First-principles data

compound; symmetry; theory; result
CsSnTe2; I4/mcm, no. 140; vdW-DF-cx; average DOS within approximately ±0.2 eV of the Fermi level 0.392 states/eV per atom
Cu2GeSeS2; Cc, no. 9; r2SCAN; K0 76 GPa